Computed values

Calculations on the etch step *Hf + *OH + HBr(g) → *Hf-Br + H2O(g) (HBr turning OH into H2O) on hydroxylated monoclinic HfO2 (-111) surface with 2.3 terminal OH/nm² and 2.3 bridging OH/nm² (lateral cell area of 1.31 nm²) with r2SCAN+rVV10 (remark: not checked against measurements; no saddle was found; the barrier from the intact adsorbed state is unknown) yield an activation energy from the initial state of 0.00 eV and an overall activation barrier including product desorption (maximum energy increase from any state to a subsequent one) of 1.25 eV.
Calculations on Ni on In's site in bixbyite In2O3 (space group Ia-3) (S6-symmetric In site, charge +1, no free-carrier scattering, 1e20 defects/cm³) with HSE06 (partly with r2SCAN force constants) + T-matrix and Boltzmann transport (remark: the same calculation in r2SCAN missed its lab check on dopants that give free carriers; the defect's scattering is probably a little low; the change in the bonds probably reaches beyond the atoms calculated) yield a lattice thermal conductivity reduction at 300 K of 6.5 % and an increase in thermal resistivity at 300 K of 5.4 m K/kW.
Calculations on an H atom (of a hydroxyl; nearest O at 0.978 and 2.00 Å; its O has In at 2.18 Å (which has 6 O), Zn at 2.20 Å (6 O), In at 2.25 Å (6 O)) at interstitial H (charge +1; as a hydroxyl; nearest metals In at 2.6 Å, Zn at 2.6 Å, In at 2.6 Å, In at 2.6 Å and In at 2.7 Å) in amorphous InGaZnO_x (In/Ga/Zn molar ratio 5/1/3) with HSE06 on r2SCAN geometries (remark: such values missed their lab check, which had only other elements; a learned potential made the glass) yield a ²H quadrupole coupling constant C_Q of 0.255 MHz and an electric field gradient asymmetry parameter of 0.04.
With r2SCAN-D4/SMD//B3LYP-D4 with 12 explicit outer waters, we obtain for the aqueous half-reaction [RuO2F2(H2O)2] + 2 H⁺ + 2 e⁻ ⇌ [RuF2(OH)2(H2O)2] (remark: the method's mean absolute error on like measurements is 0.30 V) a standard electrode potential vs SHE of 0.97 V.
With HISS, we obtain for interstitial O in amorphous In-Ga-Zn-O with an In:Ga:Zn atomic ratio of 3:1:2 (site relaxing to a peroxide at q = 0, d(O–Ga) = 1.92 Å and d(O–Zn) = 1.98 Å on the first O, d(O–Ga) = 2.02, 2.09 Å on the second) (remark: a learned potential made the glass; not checked against measurements, and a related check on crystals missed; a single hole may be bound too weakly; one site in one model) a transition level ε(0/−1) measured down from the CBM of -0.10 eV, a transition level ε(−1/−2) measured down from the CBM of 1.97 eV, a transition level ε(0/−1) measured from the VBM of 3.14 eV and a transition level ε(−1/−2) measured from the VBM of 1.07 eV.
Calculations on TaCl2* on Al-terminated Al3Ta(110) with rev-vdW-DF2 (remark: this method missed its lab check) yield a formation energy, ΔE_form, using solid Ta, HCl gas and H2 gas as references of -2.22 eV.
With harmonic transition-state theory on r2SCAN+rVV10//rev-vdW-DF2, we obtain for the NH3* + I* → NH2* + HI* step on the (110) surface of CoAl with mixed Al/Co termination (remark: the same calculation in rev-vdW-DF2 missed its lab check on barriers; the slab's lower magnetic state isn't used) a log10 of the forward reaction rate per site in s⁻¹ at unit coverages and 200 °C of -8.8, a log10 of the forward reaction rate per site in s⁻¹ at unit coverages and 300 °C of -5.1, a log10 of the forward reaction rate per site in s⁻¹ at unit coverages and 400 °C of -2.6 and a log10 of the reverse reaction rate per site in s⁻¹ at unit coverages and 300 °C of 11.5.
With DFT (r2SCAN), we obtain for wurtzite AlN with Sc on 25% of the cation sites ((0001) film at -1% biaxial strain, one quasi-random Al36Sc12N48 cell) (remark: not checked against measurements) an open-circuit longitudinal sound velocity along the c axis of 9.59 km s⁻¹.
Calculations on the reaction Ru(PhEt)(chd)* → Ru(PhEt)* + chd* on Ru(0001) precovered with 10.1 H per nm² (1.59 nm² cell, PhEt: ethylbenzene, chd: 1,3-cyclohexadiene) with r2SCAN+rVV10//rev-vdW-DF2 (remark: the same calculation in rev-vdW-DF2 missed its lab check on clean surfaces' barriers; the search may have missed a lower arrangement of the layer; the clean surface's value is doubtful; only an estimate, as no saddle converged; it binds differently on the clean surface) yield a change in transition-state energy from the clean surface, with both energies relative to the gas of 2.53 eV.
With RPBE-D3//r2SCAN+rVV10, we obtain for Mo(NMe2)4 adsorbed on β-Si3N4(0001) with 6.0 F and 6.0 NH per nm² (adsorbed as the whole molecule, 0.67 per square nanometre) (remark: not checked against measurements) an adsorption energy, negative when adsorption is favourable of -0.56 eV.
Calculations on the gas-phase dissociative electron attachment e⁻ + MoO2Cl(OMe) → MoO2Cl⁻ + OCH3 with B2GP-PLYP-D3(BJ)//ωB97X-D3(BJ) (remark: not checked against measurements; a ground state's spin is unsure) yield a thermodynamic threshold (T = 0 K) of 2.07 eV.
Calculations on polar orthorhombic (Pca21) ZrO2 with Gd on 6.25% of the cation sites, Ti on 3.12% of the cation sites and compensating vacancies on 1.56% of the O sites (stress-free, one quasi-random Zr29Gd2TiO63 cell, uniform polarization reversal through the tetragonal structure) with DFT (LDA) (remark: the same calculation in r2SCAN+rVV10 missed its lab check; real films switch at far lower fields) yield a homogeneous-switching coercive field from the path's steepest slope, forward of 8.9 MV/cm and an ideal coercive field from the steepest point of the switching energy profile, backward of 8.6 MV/cm.
Calculations on tris(dimethylamino)silane adsorbed on a full inhibitor layer of (dimethylamino)trimethylsilane (bound by SiMe3(NMe2) + H* → SiC3H9* + C2H7N; 2.8 per nm²), less one molecule per cell, on amorphous SiO2 with 4.1 OH per nm² (1.45 nm² cell, gas at 10 Pa) with transition-state theory on optB88-vdW//r2SCAN+rVV10 (remark: not checked against measurements; one patch of a glass that a learned potential made; the slab has a lower form; with estimated vibrations) yield a log10 of the equilibrium fractional coverage by the intact molecule at 250 °C, ignoring reactions of -5.7.
Calculations on vacancy-assisted diffusion of substitutional Al on Cu sites in fcc copper (path: the lowest for long-range travel) with DFT (PBEsol) (remark: a rival form or path lies close; this method missed its lab check) yield a migration barrier at a hydrostatic volumetric strain of -1.5% of 0.802 eV, a migration barrier at a hydrostatic volumetric strain of +1.5% of 0.753 eV, a migration energy at -2% biaxial strain in the (111) plane for the most favorable orientation of 0.816 eV, a migration energy at +2% biaxial strain in the (111) plane for the most favorable orientation of 0.721 eV, a lowest migration barrier over all orientations with uniaxial stress along [100] giving -1% strain of 0.751 eV and a lowest migration barrier over all orientations with uniaxial stress along [100] giving +1% strain of 0.723 eV.
Calculations on the reaction Co(tfac)2* → Co(tfac)2(g) (tfac = trifluoroacetylacetonate) at the added Co atom (originally bonded to 3 Co) on Co(0001) (one adatom) (lateral cell area of 1.31 nm²) with rev-vdW-DF2//r2SCAN+rVV10 (remark: not checked against measurements; another spin state is close in energy; crowded by its periodic images) yield an E_des of the etch product of 2.98 eV.
Calculations on N at the coincidence interface of Rh(111) with N-terminated TiN(111) (most stable interstitial site, one solute atom per 1.00 nm², matched at 16:13 surface cells, rotated by 13.9°, TiN strained by -0.4% and -0.4%) with DFT (r2SCAN) (remark: not checked against measurements; an idealized interface, with no sites tried inside the TiN) yield a segregation energy from interstitial solution in bulk rhodium (negative when the solute is bound) of -0.13 eV.
Calculations on gaseous CoH(CO)4 (name: tetracarbonylhydridocobalt) with ωB97X-D3(BJ) yield a largest angle subtended at Co by C and H of 180 deg.
With r2SCAN+rVV10, we obtain for the etch step *ZrF5 + *O + HF(g) + HF(g) → *ZrF5-F + *O-H + HF(g) (HF splitting its H-F bond over ZrF5 and O, with a second HF as the proton's relay) on fluorinated monoclinic ZrO2(-111), with 18.0 F per nm² (periodic slab with a lateral area of 1.33 nm²) (remark: other bonds change too; the saddle covers only a later part of the step; the surface is metastable, as it has a lower form) a ZPE(TS) − ZPE(adsorbed reactant) of -0.10 eV and a ZPE correction to the transition-state energy relative to the separated reactants of 0.05 eV.
Calculations on XeF2 adsorbed on Si0.5Ge0.5(100)-(2×1), with one Cl on each dimer atom (coverage 0.82 per nm², reacted: split into Xe (unbound), F (on Ge and Si) and F (on Si), 2 Xe-F bonds opened) with ωB97M-V//r2SCAN+rVV10 (remark: not checked against measurements; one random arrangement of the alloy; other products may be lower) yield an E_ads for reactive adsorption from the gas phase (negative if exothermic) of -5.62 eV.
Calculations on the W-O pair (W_In–O_i) in monoclinic IGZO (InGaZnO4) (space group #10) (Ga/Zn row ordering, q = +3, point group C1) with HSE06 at r2SCAN's lattice (remark: further local modes may be missing) yield an O–O bond length at the defect of 1.403 Å.
With r2SCAN+rVV10, we obtain for wurtzite ZnO doped with 8.33% Ca on the cation sites (relaxed lattice parameters and positions (zero stress), one Zn44Ca4O48 SQS, no configurational averaging) an average Bader charge of Zn of 1.28 e, an average Bader charge of Ca of 1.54 e and an average Bader charge of O of -1.30 e.
With PBE0-D3(BJ), we obtain for gaseous CH3NHCHCH2 a dipole moment μ of 1.78 D, a HOMO eigenvalue of -5.81 eV, a calculated ΔE_HOMO-LUMO of 5.60 eV, a ZPE of 256.5 kJ mol⁻¹ and an entropy S°(T) at T = 298 K of 297 J/(mol K).
Calculations on the reaction of NbBr5 with HI to form NbBr4I and HBr in the gas phase with PW6B95-D3(BJ)//ωB97X-D3(BJ) (remark: the same calculation in ωB97M-V missed its lab check on transition metals' reaction enthalpies) yield a ΔH of reaction at 298 K of 4.5 kJ mol⁻¹.
With transition-state theory on rev-vdW-DF2//r2SCAN+rVV10, we obtain for the reaction [S]* + Si2Cl6 → Cl* + [S]Si(SiCl3)Cl2* at a full inhibitor layer of butanethiol (bound by BuSH → C4H9* + S* + ½ H2; 2.7 per nm²) on pristine W(110) (supercell area 1.48 nm², p_gas = 10 Pa) (remark: not checked against measurements; an unconfirmed saddle; the product can fall back, so it assumes a further step that takes 1 s; the separated products may be too high; with estimated vibrations) a log10(r_net / s⁻¹) per site at 250 °C, competing reactions neglected of -14.5, a log10(r_net / s⁻¹) per site at 400 °C, competing reactions neglected of -14.5 and a log10(r_net / s⁻¹) per site at 550 °C, competing reactions neglected of -14.4.